{"formula": "rhombohedral AlSe", "sg": "R3m, no. 160", "xc": "r2SCAN+rVV10 shifted to the HSE06 gap", "refractive index for 589 nm light polarised normal to the c axis": 2.74, "refractive index at 589 nm for light polarized along c": 2.58}
{"formula": "monoclinic Cr2In3NaCl9", "sg": "C2/m, no. 12", "xc": "r2SCAN+U+rVV10 shifted to the HSE06 gap", "refractive index n at 44° from [100] (λ = 589 nm)": 1.26, "n at 589 nm along the indicatrix axis 44° from the crystallographic c axis": 2.12, "refractive index n along [010] at λ = 589 nm": 2.19}
{"formula": "monoclinic Nb3AgO8", "sg": "Cm, no. 8", "xc": "HSE06", "calculated direct gap Eg^dir [eV]": 3.47, "calculated electronic band gap Eg with SOC included [eV]": 3.14}
{"formula": "triclinic BiTe2Br4", "sg": "P-1, no. 2", "xc": "r2SCAN+rVV10", "effective mass of electrons [m₀]": 2.00}